Computed values

Crystal	Symmetry	System	Theory	Remark	Result
Mg-doped, O-deficient Pca2_1 HfO₂ with Mg on 3.12% of cation sites and O vacancies on 1.56% (charge-compensating) plus 1.56% (uncompensated) of the O sites	-	cell relaxed to zero stress, single Hf₃₁MgO₆₂ SQS, all units switched together through Pbcm, oxygen penetrating the cation planes	r²SCAN+rVV10	this method missed its lab check; real films switch at far lower fields	intrinsic Ec from the steepest slope of the path (forward) 17.0 MV/cm; intrinsic coercive field from the maximum slope of the switching path, backward 16.8 MV/cm
surface reaction CHC(a) → C2(a) + H(a) on the Si termination of NbSi₂(101̄2) in the presence of 11.7 preadsorbed Si atoms per nm²	-	slab cell with a surface area of 1.53 nm²	rev-vdW-DF2	the layer has a lower arrangement that the search missed; the barrier may be too high, as the path starts above the reactants' lowest state; the surface itself rearranges; a lower path, on which other bonds change too, may exist	d(C–H) at the transition state for the bond being cleaved 1.54 Å; transition-state imaginary-mode wavenumber with immobile slab atoms, sign dropped 891 1/cm; net charge on the adsorbate at the saddle point (Bader partitioning) -2.04 e; ΔE_ZPE‡ for the forward reaction -0.19 eV
gas-phase ligand exchange Ti(CH₃CH(CH₃)O)4 + Al(CH₃)₃ → Ti(CH₃CH(CH₃)O)3(CH₃) + Al(CH₃CH(CH₃)O)(CH₃)₂	-	-	collision-limit rate theory on PBE0-D3(BJ)//ωB97X-D3(BJ)	not checked against measurements; no saddle was found, and the real rate may be far lower; the pair may be trapped as a complex	upper bound on log10 k_HPL at 100 °C (k in cm³/molecule/s) -10.4; upper bound on log10 k_HPL at 200 °C (k in cm³/molecule/s) -10.0; upper bound on log10 k_HPL at 300 °C (k in cm³/molecule/s) -9.8; upper bound on log10 k_HPL at 400 °C (k in cm³/molecule/s) -9.6
unmodified nickel (111)	-	ordered monolayer of the thiol C8H18S (R-SH → RS* + ½ H2, R = octyl)	r²SCAN+rVV10 on rev-vdW-DF2 geometries	not checked against measurements; a small difference, which magnifies errors	incremental reaction energy per added molecule (3.85 → 4.81 nm⁻², negative if exothermic) -2.1 eV; incremental reaction energy per added molecule (4.81 → 5.50 nm⁻², negative if exothermic) -2.8 eV
near-interface oxygen vacancy in a-La₂O₃/a-SiO₂	-	1.2 Å into the amorphous SiO2 from interface 1, total charge 0, reaction: Si-Si + H2O → Si-OH + H-Si	HSE	one path at one site in one model; not checked against measurements	FS energy referenced to the separated reactants, neutral site and gas-phase H₂O -1.48 eV
α-quartz SiO₂(101̄0) with 7.6 vicinal silanols per nm²	-	band of the antisymmetric C-H stretch of CH3 bonded to Si (6 modes per cell) at the reacting site after the step O-H* + SiMe3(NMe2) → O-SiMe3* + HNMe2, 1.3 nm² per periodic cell	GGA-PBEsol	such values missed their lab check in r2SCAN+rVV10; the product may have lower forms	intensity-weighted ⟨ν̃_harm⟩ 3040 1/cm
β-Ga₂O₃	C2/m, No. 12	P(O) defect, on the O site with 4 Ga neighbours at a mean 2.01 Å, and after taking an electron on the O site with 3 Ga neighbours at a mean 1.87 Å, net spin 0 μB at charge +7 and 1 μB at charge +6	r²SCAN	it has rearranged away from the named sites; the same atoms are lower as another defect; one charge is never the lowest (negative U); an unsure charge correction; one vibration describes it poorly; the host also self-traps holes; from an extrapolated curve; such barriers missed their lab check, and real ones can be far lower	Marcus barrier for hole capture in charge state +6 0.32 eV
Ta(CH₃)₃Cl₂ + CH₃SH → Ta(CH₃S)(CH₃)₂Cl₂ + CH₄ TS (protolysis, gas phase)	-	via the spin-singlet route	ωB97X-D3(BJ)	-	interatomic distance R(Ta-C) of the cleaving bond 2.34 Å; Mayer bond order of the breaking Ta–C bond 0.73; interatomic distance R(H-S) of the cleaving bond 1.54 Å; Mayer bond order of the breaking H–S bond 0.56; d(Ta–S) of the forming bond 2.57 Å; Mayer bond index for the forming Ta-S bond 0.67
single Au adatom on uncoated GaAs(110)	-	-	r²SCAN+rVV10	-	shortest adatom–As bond length at the global-minimum site 2.51 Å; height above the topmost atom of the clean surface at the most stable adsorption site 0.71 Å; Bader charge in the ground-state adsorption site -0.29 e; magnitude of the adatom's Hirshfeld magnetic moment (spin only) at the lowest-energy site 0.27 Bohr magnetons
amorphous oxide with a metal composition of In:Ga:Zn = 1:3:6	-	O atom (bonded to 2 Ga and 1 Zn at 1.84 to 1.95 Å) (the lower in coupling of 2 such), melt-quench model no. 8, without defects	HSE06 on r²SCAN geometries	such values missed their lab check; a learned potential made the glass	C_Q(¹⁷O) 4.25 MHz
ZnInGaO₄	R3m, No. 160	Pt(In) defect, ordered approximant, net defect charge +1 e, 1×10²⁶ defects/m³, e-ph scattering omitted	r²SCAN + T-matrix and Boltzmann transport	this method missed its lab check on dopants that give free carriers; the defect's scattering is probably a little low; the real, disordered material conducts heat much less well	c-axis lattice thermal conductivity κL at 300 K 16.1 W/m·K
bare m-ZrO₂(1̄11) surface	-	C atom (bonded to O and Co; one of 5 alike) of intact adsorbed dicobalt hexacarbonyl tert-butylacetylene, θ = 0.75 nm⁻²	r²SCAN ΔSCF on r²SCAN+rVV10 geometries	its lab check passed, but had no case like this; at best metastable, as a reacted form is lower; less sure, as electrons probably drifted into a level that the hole pulls down	C 1s core-level binding energy (CLBE, from the surface's pre-adsorption vacuum level, aligned to one measured peak) 292.04 eV